Relaxed structures from a DFT study of interstitial O near the interface of monoclinic HfO2(001) on amorphous SiO2

They can include metastable forms and reference structures, such as a clean host or a free molecule. Learned potentials proposed many of the starting structures, and made any amorphous part.

A periodic cell (Hf50O179Si39), relaxed in r2SCAN:
268
Lattice="11.4649 0 0 0.1224 11.5557 0 0 0 26.6217" pbc="T T T"
O 0.523 4.077 0.049
O 10.483 1.831 0.099
O 2.871 8.641 0.087
O 7.93 8.835 0.108
O 3.442 11.318 0.086
O 1.163 6.73 0.199
O 6.152 4.162 0.298
O 2.774 2.295 0.511
O 9.642 5.296 0.526
O 0.581 9.313 0.513
O 7.442 0.247 0.628
Hf 5.668 11.401 0.701
O 5.45 7.014 0.755
Hf 3.539 6.781 0.956
Hf 9.989 9.017 0.977
Hf 0.773 2.234 1.218
Hf 7.758 4.49 1.239
Hf 9.117 0.784 1.402
Hf 4.729 3.193 1.387
Hf 2.407 10.099 1.548
Hf 0.133 5.583 1.582
O 3.613 4.897 1.747
Hf 6.823 7.981 1.677
O 1.19 0.314 1.769
O 8.306 2.685 1.803
O 5.863 9.725 1.894
O 10.631 7.355 1.997
O 5.478 1.448 2.366
O 10.132 10.69 2.397
O 0.919 3.774 2.54
O 7.752 6.164 2.46
O 3.297 8.359 2.565
O 10.814 1.75 2.735
O 8.616 8.67 2.72
O 6.298 4.022 2.821
O 1.688 6.278 2.811
O 3.87 10.972 2.766
O 3.555 2.858 3.233
O 10.337 5.122 3.233
O 8.148 0.562 3.29
O 1.256 9.742 3.273
O 5.895 7.581 3.498
Hf 0.219 0.008 3.651
Hf 7.151 2.299 3.69
Hf 2.629 4.623 3.695
Hf 9.502 6.976 3.71
Hf 4.847 9.354 3.748
Hf 3.985 1.057 4.029
Hf 1.785 7.936 4.129
Hf 8.674 10.302 4.098
Hf 10.868 3.357 4.152
Hf 6.327 5.689 4.174
O 1.947 0.794 4.399
O 8.863 3.053 4.493
O 4.33 5.394 4.473
O 6.662 10.034 4.458
O 11.238 7.566 4.554
O 5.88 1.316 5.04
O 10.559 10.555 5.04
O 1.323 3.641 5.096
O 8.232 5.932 5.113
O 3.664 8.251 5.16
O 11.16 1.474 5.327
O 4.383 10.73 5.347
O 6.61 3.784 5.387
O 2.076 6.086 5.41
O 8.959 8.39 5.369
O 3.61 2.048 5.907
O 1.38 8.975 5.92
O 8.292 11.289 5.934
O 10.512 4.38 5.962
O 5.969 6.591 6.056
Hf 1.604 1.743 6.278
Hf 8.491 4.06 6.346
Hf 10.864 8.628 6.336
Hf 6.291 10.963 6.302
Hf 3.941 6.361 6.38
Hf 9.917 0.422 6.704
Hf 5.333 2.749 6.722
Hf 3.127 9.654 6.745
Hf 0.789 5.072 6.781
Hf 7.714 7.349 6.788
O 2.156 11.449 7.028
O 8.961 2.229 7.103
O 4.383 4.535 7.138
O 6.727 9.124 7.101
O 11.332 6.866 7.221
O 10.9 10.282 7.635
O 6.231 1.048 7.668
O 1.675 3.359 7.706
O 8.592 5.656 7.764
O 4.025 7.958 7.771
O 0.119 1.301 7.93
O 4.8 10.525 7.94
O 7.031 3.633 8
O 2.465 5.924 8.041
O 9.365 8.197 8.025
O 8.856 0.095 8.526
O 2.031 9.308 8.51
O 4.305 2.436 8.553
O 11.186 4.729 8.613
O 6.685 7.039 8.688
Hf 7.931 1.883 8.904
Hf 1.115 11.126 8.861
Hf 3.347 4.216 8.978
Hf 5.688 8.815 8.954
Hf 10.25 6.526 9.063
Hf 4.74 0.603 9.303
Hf 9.398 9.833 9.348
Hf 0.194 2.911 9.351
Hf 7.119 5.211 9.437
Hf 2.516 7.561 9.456
O 2.738 0.26 9.661
O 7.41 9.547 9.726
O 9.662 2.507 9.792
O 5.113 4.897 9.87
O 0.549 7.116 9.912
O 11.291 10.134 10.184
O 6.632 0.84 10.278
O 2.058 3.18 10.302
O 8.978 5.412 10.392
O 4.452 7.74 10.405
O 0.493 1.009 10.519
O 5.162 10.239 10.53
O 7.356 3.294 10.553
O 2.85 5.609 10.642
O 9.711 7.931 10.723
O 4.356 1.61 11.096
O 2.134 8.844 11.114
O 8.999 10.934 11.125
O 11.283 3.9 11.232
Hf 2.346 1.215 11.516
O 6.729 6.118 11.524
Hf 9.247 3.633 11.567
Hf 4.728 5.919 11.64
Hf 7.098 10.476 11.624
Hf 0.131 8.254 11.709
Hf 6.19 2.181 11.842
Hf 10.787 11.531 11.782
Hf 3.873 9.468 11.908
Hf 1.573 4.594 12.031
Hf 8.43 7.027 12.368
O 7.544 8.759 12.373
O 3.032 11.145 12.355
O 5.036 3.85 12.515
O 9.655 1.702 12.56
O 1.477 6.87 12.565
O 11.016 9.838 12.695
O 2.557 2.884 12.844
O 7.316 0.675 12.926
O 4.011 7.726 13.029
O 0.675 0.658 13.145
O 7.626 3.079 13.09
O 9.377 4.941 13.077
O 5.492 10.53 13.108
O 10.498 7.08 13.178
O 3.306 5.395 13.29
O 4.805 1.595 13.637
Si 8.403 1.761 13.649
Si 4.009 3.097 13.551
Si 2.719 6.886 13.6
O 0.492 4.776 13.659
Si 10.606 5.587 13.936
Si 4.992 0.041 14.259
O 8.054 6.912 14.347
O 1.554 9.814 14.269
Si 0.78 11.281 14.456
O 3.844 11.011 15.023
O 10.731 11.023 15.036
O 9.184 2.227 15.097
O 3.847 3.478 15.074
O 2.262 7.398 15.074
O 8.027 1.299 15.381
O 5.988 0.219 15.525
O 10.426 5.419 15.539
Si 1.56 8.79 15.538
O 8.906 9.115 15.534
O 1.459 0.399 15.721
Si 8.186 7.659 15.75
O 11.474 8.652 15.959
Si 10.292 9.781 15.995
Si 2.852 11.111 16.282
Si 6.682 1.336 16.428
O 6.722 7.859 16.395
O 5.939 2.763 16.506
Si 4.525 3.6 16.515
O 2.402 9.591 16.688
O 4.712 5.177 16.764
O 8.987 6.899 16.97
Si 10.231 5.876 17.074
O 3.419 0.331 17.51
O 10.149 10.34 17.494
O 3.47 2.985 17.561
O 0.107 6.616 17.604
O 4.535 7.715 17.669
Si 6.056 8.296 17.782
O 7.011 0.796 17.898
Si 4.155 6.157 17.934
O 6.285 9.882 17.912
O 2.577 5.995 18.114
O 9.993 4.701 18.212
Si 3.058 1.658 18.377
O 1.488 1.636 18.718
Si 1.173 6.39 18.787
Si 6.958 11.016 18.842
Si 10.025 10.572 19.074
O 6.645 7.654 19.166
O 4.937 5.648 19.254
O 8.432 10.659 19.422
O 10.692 0.365 19.461
O 1.355 7.734 19.648
O 3.992 1.654 19.676
Si 10.688 4.389 19.676
O 0.628 5.197 19.731
Si 0.345 1.456 19.856
O 10.739 9.365 19.892
O 10.999 2.837 19.951
Si 6.119 6.405 20.048
O 5.885 11.238 20.026
O 7.354 5.418 20.317
Si 0.717 8.93 20.5
O 1.787 10.161 20.479
Si 4.785 0.748 20.745
O 9.775 4.856 20.931
O 1.118 1.024 21.237
O 5.824 1.708 21.51
O 5.455 6.813 21.479
O 3.614 0.034 21.638
Si 8.308 5.002 21.556
Si 2.136 11.267 21.63
O 5.21 4.188 21.99
O 0.525 8.484 22.05
O 7.739 3.58 22.155
Si 6.235 2.993 22.378
Si 5.021 5.695 22.569
O 8.273 6.186 22.687
O 3.528 5.826 23.108
O 1.648 10.624 23.055
Si 0.703 9.324 23.421
O 6.053 2.465 23.906
O 5.987 5.827 23.861
Si 7.379 6.601 23.996
O 10.722 9.776 23.957
O 10.124 0.683 24.323
O 7.101 8.166 24.256
O 11.222 2.975 24.411
O 1.699 4.665 24.36
O 8.244 10.425 24.507
O 3.524 1.428 24.588
Si 3.207 5.17 24.565
O 1.314 8.397 24.594
O 10.7 5.495 24.752
Si 9.778 10.758 24.805
Si 4.801 2.426 24.907
O 4.136 3.887 24.934
Si 0.319 4.349 25.061
Si 11.082 1.6 25.202
O 8.136 6.021 25.312
Si 7.251 9.411 25.303
O 1.119 1.062 25.665
O 3.438 6.219 25.712
O 5.917 10.189 25.731
Si 9.681 6.212 25.777
Si 2.752 1.089 25.977
O 10.133 7.722 26.003
Si 1.369 8.215 26.194
O 5.212 1.826 26.376
O 9.959 10.763 26.422

A periodic cell (Hf50O179Si39), relaxed in r2SCAN:
268
Lattice="11.4649 0 0 0.1224 11.5557 0 0 0 26.6217" pbc="T T T"
O 0.518 4.075 0.044
O 10.48 1.831 0.097
O 2.869 8.638 0.086
O 7.927 8.834 0.104
O 3.439 11.317 0.079
O 1.165 6.724 0.204
O 6.152 4.158 0.292
O 2.773 2.293 0.507
O 9.632 5.291 0.517
O 0.577 9.308 0.51
O 7.436 0.246 0.629
Hf 5.662 11.398 0.698
O 5.453 7.006 0.752
Hf 3.542 6.777 0.951
Hf 9.988 9.01 0.974
Hf 0.772 2.229 1.212
Hf 7.758 4.483 1.236
Hf 9.116 0.776 1.398
Hf 4.728 3.188 1.378
Hf 2.407 10.096 1.544
Hf 0.131 5.577 1.577
O 3.615 4.893 1.743
Hf 6.825 7.976 1.672
O 1.189 0.308 1.764
O 8.307 2.679 1.8
O 5.864 9.717 1.889
O 10.632 7.348 1.994
O 5.478 1.445 2.358
O 10.135 10.683 2.4
O 0.92 3.768 2.534
O 7.754 6.158 2.459
O 3.299 8.353 2.562
O 10.816 1.744 2.731
O 8.618 8.663 2.716
O 6.299 4.017 2.816
O 1.686 6.27 2.81
O 3.875 10.967 2.755
O 3.554 2.851 3.225
O 10.336 5.113 3.227
O 8.151 0.555 3.288
O 1.26 9.735 3.269
O 5.898 7.574 3.495
Hf 0.222 0.002 3.646
Hf 7.156 2.294 3.683
Hf 2.632 4.616 3.689
Hf 9.505 6.968 3.706
Hf 4.85 9.347 3.741
Hf 3.99 1.051 4.02
Hf 10.873 3.35 4.146
Hf 1.79 7.929 4.124
Hf 8.681 10.295 4.093
Hf 6.331 5.682 4.169
O 1.953 0.784 4.393
O 6.668 10.027 4.449
O 8.868 3.046 4.489
O 4.335 5.385 4.469
O 11.244 7.556 4.552
O 5.884 1.308 5.029
O 10.567 10.546 5.04
O 1.328 3.632 5.09
O 8.238 5.923 5.11
O 3.67 8.24 5.155
O 11.166 1.465 5.322
O 4.388 10.721 5.339
O 6.617 3.776 5.38
O 2.083 6.077 5.409
O 8.966 8.381 5.364
O 3.616 2.043 5.896
O 1.387 8.968 5.916
O 8.3 11.277 5.932
O 10.519 4.375 5.957
O 5.977 6.579 6.052
Hf 1.612 1.735 6.269
Hf 8.498 4.052 6.341
Hf 10.872 8.618 6.33
Hf 6.299 10.951 6.292
Hf 3.948 6.349 6.375
Hf 9.927 0.412 6.699
Hf 5.34 2.739 6.71
Hf 3.136 9.642 6.738
Hf 0.798 5.062 6.777
Hf 7.722 7.337 6.782
O 2.171 11.441 7.025
O 8.972 2.22 7.095
O 4.394 4.525 7.134
O 6.728 9.108 7.086
O 11.348 6.858 7.222
O 10.911 10.27 7.634
O 6.24 1.039 7.653
O 1.684 3.35 7.697
O 8.604 5.646 7.763
O 4.036 7.948 7.766
O 0.132 1.29 7.922
O 4.81 10.514 7.932
O 7.04 3.623 7.993
O 2.478 5.914 8.042
O 9.377 8.186 8.018
O 8.875 0.088 8.526
O 4.307 2.421 8.536
O 2.045 9.294 8.507
O 11.197 4.718 8.61
O 6.695 7.028 8.683
Hf 7.944 1.875 8.894
Hf 5.695 8.8 8.943
Hf 1.132 11.115 8.853
Hf 3.359 4.205 8.975
Hf 10.269 6.517 9.059
Hf 4.751 0.593 9.285
Hf 0.208 2.898 9.344
Hf 9.418 9.82 9.339
Hf 7.13 5.202 9.433
Hf 2.537 7.552 9.459
O 2.755 0.234 9.664
O 7.424 9.544 9.693
O 9.674 2.497 9.789
O 5.126 4.875 9.87
O 0.573 7.096 9.918
O 11.316 10.109 10.18
O 6.636 0.839 10.252
O 2.068 3.168 10.29
O 8.997 5.398 10.39
O 4.473 7.722 10.399
O 0.508 0.99 10.505
O 7.372 3.293 10.545
O 5.173 10.223 10.527
O 2.867 5.597 10.647
O 9.733 7.918 10.716
O 4.367 1.62 11.072
O 2.164 8.834 11.123
O 9.023 10.903 11.128
O 11.301 3.885 11.23
Hf 2.361 1.198 11.511
O 6.748 6.093 11.514
Hf 9.273 3.635 11.554
Hf 4.744 5.911 11.642
Hf 7.103 10.446 11.588
Hf 0.16 8.225 11.714
Hf 6.178 2.193 11.81
Hf 10.826 11.483 11.771
Hf 3.898 9.465 11.929
Hf 1.592 4.581 12.034
O 7.54 8.73 12.334
Hf 8.447 7.011 12.358
O 3.093 11.153 12.374
O 5.057 3.848 12.537
O 9.717 1.656 12.562
O 1.505 6.863 12.589
O 11.065 9.809 12.713
O 7.296 0.643 12.846
O 2.58 2.872 12.815
O 4.047 7.701 13.023
O 0.728 0.625 13.108
O 7.69 3.034 13.071
O 9.387 4.932 13.075
O 5.551 10.525 13.119
O 10.517 7.062 13.169
O 3.325 5.375 13.298
Si 8.402 1.658 13.52
O 4.843 1.595 13.613
Si 4.018 3.077 13.558
Si 2.756 6.87 13.615
O 0.502 4.76 13.656
Si 10.618 5.574 13.936
Si 5.165 0.074 14.278
O 8.067 6.928 14.331
O 1.672 9.791 14.254
Si 0.894 11.259 14.431
O 8.832 1.475 15.104
O 3.758 3.4 15.078
O 2.334 7.387 15.096
O 10.873 11.003 15.072
O 4.102 11.02 15.156
O 6.306 0.409 15.385
O 10.43 5.413 15.537
O 9.013 9.09 15.516
O 1.633 0.42 15.624
Si 1.657 8.795 15.552
Si 8.209 7.678 15.734
O 7.958 2.371 15.882
O 0.114 8.658 15.993
Si 10.381 9.773 16.018
Si 2.977 11.134 16.291
O 6.745 7.943 16.355
Si 6.687 1.5 16.512
Si 4.292 3.574 16.575
O 4.54 5.154 16.735
O 2.496 9.62 16.681
O 5.622 2.68 16.771
O 8.945 6.867 16.958
Si 10.195 5.854 17.073
O 10.172 10.323 17.515
O 3.423 0.38 17.558
O 3.143 3.042 17.573
O 11.506 6.621 17.631
O 4.518 7.705 17.584
Si 6.019 8.318 17.731
O 6.998 0.782 17.912
Si 4.095 6.174 17.909
O 6.155 9.91 17.883
O 2.523 6.058 18.137
O 9.961 4.669 18.196
Si 2.93 1.674 18.407
O 1.373 1.486 18.753
Si 1.111 6.395 18.808
Si 6.871 11.014 18.822
O 6.603 7.678 19.12
Si 9.935 10.533 19.091
O 4.912 5.667 19.209
O 8.332 10.567 19.385
O 10.539 0.343 19.545
O 3.897 1.74 19.687
Si 10.65 4.368 19.664
O 0.595 5.167 19.723
O 1.276 7.728 19.684
Si 0.231 1.405 19.9
O 10.649 9.335 19.925
O 10.942 2.818 19.955
Si 6.086 6.43 20.01
O 5.793 11.271 19.998
O 7.324 5.449 20.29
Si 0.635 8.924 20.526
O 1.694 10.164 20.491
Si 4.702 0.79 20.717
O 9.74 4.862 20.909
O 1.005 1.007 21.29
O 5.417 6.831 21.444
O 5.756 1.727 21.494
Si 8.272 5.014 21.527
O 3.535 0.061 21.606
Si 2.065 11.267 21.639
O 5.177 4.21 21.974
O 7.698 3.591 22.116
O 0.468 8.475 22.076
Si 6.196 3.007 22.352
Si 4.997 5.72 22.546
O 8.252 6.193 22.665
O 3.51 5.846 23.103
O 1.627 10.607 23.073
Si 0.68 9.312 23.44
O 5.968 5.854 23.836
O 6.038 2.477 23.884
Si 7.37 6.609 23.978
O 10.707 9.766 23.993
O 7.104 8.175 24.247
O 10.119 0.683 24.325
O 11.219 2.975 24.406
O 1.696 4.667 24.358
O 8.231 10.441 24.516
O 3.516 1.433 24.58
Si 3.202 5.177 24.557
O 1.306 8.379 24.598
O 10.696 5.494 24.746
Si 9.766 10.766 24.817
Si 4.795 2.43 24.895
O 4.131 3.893 24.927
Si 0.316 4.349 25.056
Si 11.079 1.602 25.198
O 8.129 6.022 25.29
Si 7.244 9.413 25.301
O 1.115 1.065 25.665
O 3.437 6.221 25.708
O 5.907 10.183 25.732
Si 9.67 6.207 25.767
Si 2.75 1.089 25.97
O 10.127 7.714 26.005
Si 1.368 8.207 26.197
O 5.209 1.826 26.363
O 9.948 10.77 26.434

A periodic cell (Hf50O179Si39, charge +1, net moment 1 μB), relaxed in r2SCAN:
268
Lattice="11.4649 0 0 0.1224 11.5557 0 0 0 26.6217" pbc="T T T"
O 10.488 1.831 0.105
O 0.532 4.072 0.052
O 2.883 8.635 0.102
O 7.937 8.829 0.11
O 3.445 11.312 0.095
O 1.181 6.723 0.218
O 6.154 4.151 0.299
O 2.787 2.287 0.521
O 9.643 5.287 0.528
O 0.59 9.304 0.525
O 7.447 0.239 0.642
Hf 5.674 11.391 0.687
O 5.466 6.991 0.767
Hf 3.553 6.769 0.95
Hf 9.998 9.006 0.975
Hf 0.782 2.225 1.214
Hf 7.763 4.481 1.235
Hf 9.129 0.773 1.401
Hf 4.73 3.182 1.378
Hf 0.14 5.574 1.579
Hf 2.415 10.091 1.555
Hf 6.833 7.979 1.673
O 1.195 0.302 1.78
O 8.309 2.676 1.807
O 3.613 4.887 1.754
O 5.859 9.713 1.895
O 10.641 7.346 2.007
O 5.484 1.443 2.369
O 10.145 10.681 2.416
O 0.926 3.765 2.542
O 7.763 6.156 2.466
O 3.304 8.346 2.58
O 10.822 1.743 2.738
O 8.624 8.663 2.722
O 6.305 4.018 2.822
O 1.685 6.269 2.83
O 3.874 10.961 2.779
O 3.56 2.845 3.24
O 10.345 5.111 3.24
O 8.162 0.553 3.301
O 1.27 9.73 3.297
O 5.911 7.574 3.509
Hf 0.347 11.55 3.65
Hf 7.158 2.288 3.677
Hf 2.636 4.611 3.689
Hf 9.51 6.963 3.704
Hf 4.853 9.338 3.746
Hf 3.995 1.046 4.023
Hf 10.876 3.345 4.144
Hf 1.794 7.921 4.136
Hf 8.687 10.29 4.095
Hf 6.338 5.678 4.163
O 1.957 0.781 4.407
O 8.87 3.045 4.495
O 4.339 5.388 4.474
O 6.672 10.032 4.455
O 11.247 7.558 4.567
O 5.888 1.298 5.041
O 1.329 3.621 5.101
O 8.241 5.916 5.119
O 10.573 10.532 5.06
O 3.675 8.231 5.175
O 11.165 1.456 5.328
O 6.616 3.768 5.384
O 2.084 6.064 5.423
O 8.961 8.374 5.369
O 4.387 10.705 5.362
O 3.621 2.027 5.916
O 8.306 11.265 5.949
O 10.521 4.367 5.971
O 1.398 8.941 5.969
O 5.982 6.565 6.065
Hf 1.616 1.727 6.265
Hf 8.499 4.05 6.334
Hf 10.87 8.615 6.333
Hf 6.305 10.946 6.293
Hf 3.957 6.343 6.367
Hf 9.93 0.41 6.699
Hf 5.351 2.728 6.704
Hf 0.795 5.052 6.774
Hf 7.725 7.332 6.777
Hf 3.149 9.636 6.754
O 2.158 11.42 7.038
O 8.973 2.218 7.101
O 4.388 4.512 7.135
O 6.714 9.094 7.09
O 11.344 6.847 7.232
O 6.248 1.034 7.664
O 1.688 3.347 7.707
O 10.922 10.268 7.662
O 8.603 5.645 7.774
O 4.035 7.933 7.787
O 0.133 1.294 7.928
O 7.039 3.623 7.998
O 9.378 8.191 8.012
O 4.813 10.509 7.951
O 2.478 5.907 8.052
O 8.891 0.099 8.537
O 4.326 2.417 8.551
O 11.207 4.717 8.638
O 2.085 9.299 8.606
O 6.697 7.029 8.707
Hf 7.949 1.877 8.893
Hf 5.701 8.795 8.943
Hf 1.128 11.118 8.855
Hf 3.365 4.182 8.955
Hf 10.269 6.518 9.053
Hf 4.76 0.59 9.287
Hf 0.206 2.887 9.341
Hf 9.423 9.823 9.33
Hf 7.134 5.195 9.429
Hf 2.53 7.499 9.44
O 2.759 0.249 9.652
O 7.428 9.581 9.67
O 9.676 2.504 9.805
O 5.112 4.885 9.879
O 0.555 7.122 9.934
O 11.332 10.089 10.222
O 6.641 0.846 10.265
O 2.087 3.128 10.29
O 8.997 5.406 10.403
O 4.444 7.725 10.44
O 0.511 0.98 10.502
O 5.192 10.218 10.539
O 7.369 3.3 10.551
O 2.831 5.581 10.654
O 9.681 7.951 10.698
O 4.373 1.592 11.1
O 9.031 10.924 11.12
O 2.151 8.767 11.222
O 11.325 3.831 11.27
Hf 2.368 1.164 11.506
O 6.738 6.075 11.536
Hf 9.278 3.651 11.564
Hf 4.746 5.907 11.649
Hf 7.125 10.481 11.568
Hf 11.522 8.325 11.698
Hf 6.181 2.21 11.815
Hf 10.817 11.535 11.789
Hf 1.65 4.495 11.986
Hf 4.021 9.453 11.992
O 7.48 8.733 12.299
O 3.065 11.072 12.317
Hf 8.412 7.031 12.351
O 9.715 1.676 12.589
O 5.022 3.84 12.56
O 1.577 7.201 12.605
O 2.576 2.834 12.837
O 11.007 9.873 12.756
O 7.294 0.667 12.856
O 0.75 0.634 13.112
O 7.693 3.063 13.075
O 9.454 4.944 13.076
O 10.491 7.142 13.138
O 4.148 7.704 13.1
O 5.557 10.529 13.129
O 3.264 5.434 13.248
Si 8.395 1.685 13.543
O 4.838 1.571 13.645
Si 4.017 3.032 13.587
O 0.619 5.058 13.562
Si 2.811 6.938 13.664
Si 10.643 5.671 13.915
Si 5.183 0.061 14.317
O 8.079 6.946 14.319
O 1.668 9.815 14.279
Si 0.907 11.286 14.454
O 8.83 1.501 15.121
O 3.736 3.432 15.079
O 2.357 7.414 15.14
O 10.896 11.044 15.116
O 4.116 10.983 15.167
O 6.327 0.4 15.408
O 10.503 5.444 15.508
O 9.02 9.116 15.493
O 1.677 0.461 15.614
Si 1.65 8.822 15.579
Si 8.228 7.698 15.728
O 7.943 2.39 15.892
O 0.103 8.668 15.991
Si 10.379 9.794 16.031
Si 2.991 11.151 16.306
O 6.769 7.949 16.358
Si 6.686 1.508 16.535
Si 4.282 3.591 16.582
O 4.544 5.168 16.729
O 2.474 9.654 16.712
O 5.603 2.679 16.751
O 8.988 6.877 16.924
Si 10.241 5.871 17.056
O 3.463 0.408 17.55
O 10.15 10.314 17.53
O 3.139 3.058 17.584
O 0.08 6.638 17.622
O 4.54 7.719 17.581
Si 6.043 8.327 17.739
O 6.994 0.801 17.938
Si 4.116 6.189 17.913
O 6.182 9.92 17.881
O 9.996 4.682 18.169
O 2.548 6.074 18.152
Si 2.947 1.685 18.418
O 1.394 1.463 18.754
Si 1.133 6.412 18.817
Si 6.875 11.022 18.841
O 6.626 7.686 19.124
Si 9.936 10.539 19.11
O 4.943 5.671 19.199
O 8.335 10.585 19.41
O 10.549 0.349 19.544
Si 10.669 4.376 19.648
O 3.914 1.753 19.695
O 0.609 5.182 19.721
O 1.287 7.746 19.689
Si 0.244 1.407 19.898
O 10.966 2.826 19.924
O 10.653 9.342 19.941
Si 6.109 6.434 20.013
O 5.782 11.264 20.005
O 7.343 5.452 20.293
Si 0.643 8.935 20.539
O 1.698 10.177 20.504
Si 4.708 0.795 20.729
O 9.753 4.856 20.893
O 1.007 1.02 21.297
O 5.431 6.829 21.444
O 5.775 1.72 21.499
Si 8.291 5.008 21.526
O 3.536 0.079 21.619
Si 2.067 11.28 21.651
O 5.194 4.205 21.974
O 7.716 3.587 22.116
O 0.481 8.48 22.088
Si 6.214 3.003 22.354
Si 5.014 5.715 22.546
O 8.277 6.181 22.671
O 3.528 5.839 23.107
O 1.629 10.62 23.087
Si 0.692 9.316 23.451
O 5.985 5.847 23.836
O 6.05 2.475 23.889
Si 7.388 6.599 23.978
O 10.718 9.759 24.014
O 7.126 8.166 24.249
O 10.131 0.68 24.334
O 11.231 2.973 24.413
O 1.71 4.664 24.365
O 8.242 10.441 24.527
O 3.526 1.425 24.589
Si 3.218 5.17 24.559
O 1.322 8.383 24.61
O 10.711 5.493 24.757
Si 9.776 10.764 24.827
Si 4.807 2.424 24.897
O 4.141 3.886 24.941
Si 0.33 4.346 25.06
Si 11.089 1.602 25.205
O 8.14 6.013 25.299
Si 7.258 9.404 25.299
O 1.125 1.069 25.685
O 3.451 6.216 25.713
O 5.918 10.171 25.735
Si 9.681 6.2 25.774
Si 2.762 1.085 25.979
O 10.139 7.707 26.02
Si 1.382 8.207 26.205
O 5.22 1.816 26.368
O 9.957 10.77 26.447
